1. Pt12HfIn7 (P3m1), far pair: r2SCAN+D3(BJ)-ATM+SOC average DOS within approximately ±0.4 eV of the Fermi level 0.254 states/eV per atom
2. (001) Na5GaGe2 surface (P2_1/m), 8.1 Å film: r2SCAN valence band maximum below the vacuum level 2.6 eV
3. Ti7BiGa4N4 (Cm), close pair: PET-OMAD-S (machine-learned potential) defect pairing energy (negative when pairing is favourable) -2.155 eV
4. Na8Cu5O10 (Cm): r2SCAN average DOS within approximately ±0.4 eV of the Fermi level 0.156 states/eV per atom, DOS spin polarization near EF 80.49 %, maximum atom-resolved spin moment 0.589 Bohr magnetons
5. Mn2FeB2 (P4/mbm): HSE06 average DOS within approximately ±0.2 eV of the Fermi level 0.374 states/eV per atom, DOS spin polarization near EF 24.02 %, maximum atom-resolved spin moment 2.795 Bohr magnetons
6. NiPS (Pca2_1), neutral V_S center, 24-atom cell: optB88-vdW average DOS within approximately ±0.4 eV of the Fermi level 0.536 states/eV per atom
7. Hf2ZrNi4Si4 (C2/m), neutral Ni_Si center (9-fold site), 33-atom cell: r2SCAN average DOS within approximately ±0.4 eV of the Fermi level 0.467 states/eV per atom
8. AlBiSe, sheet: WC electron affinity (EA) 3.1 eV